Calculated properties

| Compound | Space group | expt. | Functional | Calculated band-gap energy [eV] |
|---|---|---|---|---|
| BeCO3 | I41/acd | - | r²SCAN | 6.7 |
| NaLi3Pt2Bi2 | Amm2 | - | r²SCAN | 0.0 |
| CsInSnS4 | P-1 | CsInSnS4 (β, cubic): band gap 2.9 eV | PBE | 1.7 |
| ThPtGe | P63/mmc | - | r²SCAN | 0.0 |